DFT results

Crystal; Space group; System; Method; Remark; Result; experimental value
Ag2 La1 Y1; P4/mmm; -; DFT (r2SCAN); -; formation energy per atom -0.31 eV/atom; -
chalcopyrite silver aluminum disulfide; -; titanium-on-silver substitution, 1 out of 10; r2SCAN+D3(BJ)-ATM; -; calculated widest band gap in the vicinity of the Fermi level 2.037 eV; undoped AgAlS2 (chalcopyrite, I-42d): band gap 3.13 eV
La1 Mg1 Pd1 Si2; I-4m2; (100)-oriented surface, film thickness 8.3 Å; r2SCAN+D3(BJ)-ATM+SOC; -; calculated energy band gap 0.00 eV; -
Ca1 In5 O8; F-43m; tin-on-indium substitution (4-fold site), 1 out of 20; DFT (LDA); -; DOS within ~0.4 eV of EF 0.078 states/eV per atom; -
CsNa2TaSe4; I-42m; -; DFT (PBEsol); -; formation energy per atom -0.99 eV/atom; -
Br1 Cl2 Rb1; P63/mmc; selenium-on-bromine substitution, 1 out of 8; hybrid DFT (HSE06); doubtful; calculated widest band gap in the vicinity of the Fermi level 1.575 eV; -
Co1 Fe1; Pm-3m; (110)-oriented surface, film thickness 7.9 Å; DFT (PBEsol); -; "average nearest-neighbour interatomic distance 2.378 Å; film thickness measured between the outermost atomic centers 5.992 Å; shortest interatomic distance 2.332 Å"; -
CaRhSi; P4/nmm; (100) surface, 8.2 Å film; DFT (PBEsol); -; surface formation energy 1.31 J/m^2; -
Bi2 In5 Te1; Fmm2; neutral bismuth vacancy, 32 atoms per supercell, pure elements as reference; DFT (LDA); doubtful: it includes the strain energy of another functional's geometry; energy of formation 0.92 eV; -
Ge2 Mo1 Si2 W1; Amm2; (010)-oriented surface, film thickness 6.9 Å; DFT (PBEsol); -; WF 4.41 eV; -
In3 Ni1 Sc4; P4/mmm; neutral antisite scandium on the indium sublattice (site 2 of 2), 32 atoms per supercell, pure elements as reference; DFT (r2SCAN); -; energy of formation 0.96 eV; -
TiS3; P21/m; Y substituting for Ti, 1 in 8; DFT (LDA); doubtful: it includes the strain energy of another functional's geometry; substitution energy E_sub -0.15 eV; -
Bi2Fe4O9; Pbam; Cl substituting for O (site 1 of 4), 1 in 18; HISS; not the ground state; "calculated widest band gap in the vicinity of the Fermi level 1.895 eV; calculated electronic gap between occupied and empty levels 1.307 eV; total magnetization of the cell 39 μB; largest local spin magnetic moment μ_spin 4.259 μB"; undoped Bi2Fe4O9 (Pbam): band gap 2.1 eV (approximate value)
Sc3As2Te; P63/mmc; Cl substituting for Te, 1 in 8; N12; doubtful: it includes the strain energy of another functional's geometry; substitution energy E_sub -0.07 eV; -
Pt2 S1 Se2 Te1; P21; ultrathin sheet, thickness of 4 layers; DFT (r2SCAN); -; calculated min. direct gap 0.537 eV; -
Ag1 Hg1 La4 Mg1 Sn1; Pmmm; -; DFT (r2SCAN); -; atomic volume 30.0 Å³ per atom; -
YCuSi; P-6m2; (11-20) surface, 16.3 Å film; hybrid DFT (HSE06); -; calculated energy band gap 0.00 eV; -
Ag1 Ca3 Pd2; P4/mmm; neutral palladium vacancy, 24 atoms per supercell, pure elements as reference; DFT (PBEsol); -; energy of formation 1.20 eV; -
Au3 Ga6 Sr2; P-62m; (10-10)-oriented surface, film thickness 6.8 Å; DFT (r2SCAN); -; DOS within ~0.2 eV of EF 0.384 states/eV per atom; -
Co2 Hf3 Li3; P-62m; -; DFT (r2SCAN); -; DOS within ~0.4 eV of EF 0.685 states/eV per atom; -
Fe8Sn; I4/mmm; (001) surface, 3.6 Å film; DFT (r2SCAN); -; "DOS within ~0.2 eV of EF 1.134 states/eV per atom; electron spin polarization in an energy window around EF -60.18 %; largest local spin magnetic moment μ_spin 3.057 μB"; -
orthorhombic CaVO3; Pnma; Bi substituting for Ca, 1 in 8; HSE12; doubtful: the cells may be in different spin or electronic states, so their differences needn't come from the stated change; total magnetization of the cell 9 μB; -
Cu2 Ho1 Si2; I4/mmm; -; hybrid DFT (HSE06); -; "DOS within ~0.4 eV of EF 0.186 states/eV per atom; electron spin polarization in an energy window around EF 0.34 %; largest local spin magnetic moment μ_spin 4.037 μB"; ordered moment 6.5 μB (for Ho, neutron diffraction)
As1 Ga1 In1 N1; Cm; neutral oxygen interstitial defect, supercell size: 32 atoms; hybrid DFT (HSE06); -; DOS within ~0.4 eV of EF 0.066 states/eV per atom; -